With PBEsol, we obtain for the band of the Si-O stretch of OH bonded to Hf and Si (one mode per cell) at the reacting site after the step O-HfCl3* + H2S → O-HfCl2(SH)* + HCl (earlier: HfCl4 binds at O-H and loses Cl as HCl) on α-cristobalite SiO2(101) with a single-silanol density of 4.9 nm⁻² (1.6 nm² per periodic cell) (remark: the product may have lower forms) an average length of the stretching bonds of 1.686 angstrom. Calculations on the band of the symmetric C-H stretch of CH3 bonded to N (one mode per cell) at the reacting site after the step SiMe3(NMe2) → SiMe3* + NMe2* on clean β-Si3N4(0001) surface (1.5 nm² per periodic cell) with rev-vdW-DF2 (remark: the product may have lower forms) yield an average length of the stretching bonds of 1.107 angstrom.